First-principles data

At the r2SCAN+rVV10 level, a surface Ru atom (bonded to 9 Ru, and to C of the adsorbate; 0.1 Å above the adsorbate-free surface's top heavy atom) beside intact adsorbed 2,2,6,6-tetramethyl-3,5-heptanedione (enol) on bare Ru(0001) slab (adsorbed at a surface density of 0.63 × 10¹⁴ per cm²) shows a min. Ru-Ru bond distance of 2.62 Å, a longest Ru-Ru bond distance of 2.78 Å and a d(Ru–C_ads) of 2.26 Å.